DFT results

| Formula | Case | Method | Remark | Minimum log10 ratio of the uptake rate on Mo(110) to that on AlN at 250 °C | Minimum log10 ratio of the uptake rate on Mo(110) to that on AlN at 400 °C | Minimum log10 ratio of the uptake rate on Mo(110) to that on AlN at 550 °C | Upper end of the range of log10(rate on Mo(110) / rate on AlN) for uptake at 250 °C | Upper end of the range of log10(rate on Mo(110) / rate on AlN) for uptake at 400 °C | Upper end of the range of log10(rate on Mo(110) / rate on AlN) for uptake at 550 °C |
|---|---|---|---|---|---|---|---|---|---|
| bare Mo(110) versus AlN(0001), with NH2 on three in four of the top Al atoms and NH3 on the rest | initial uptake of MoO2Cl2 after the inhibitor bis(dimethylamino)dimethylsilane (100 Pa; a full layer wherever it stays), precursor at 10 Pa | transition-state theory on optB88-vdW//r2SCAN+rVV10 (no better than guessing on published processes) | r2SCAN+rVV10 missed its lab check on sticking probabilities; first steps on ideal surfaces, not a film's selectivity; the limits are for a further step that takes 1 s or no time; this approach missed its lab check on selectivity; uptake on AlN is rough; uptake on Mo(110) is rough | 3.0 | 3.7 | 4.0 | 6.0 | 5.9 | 5.9 |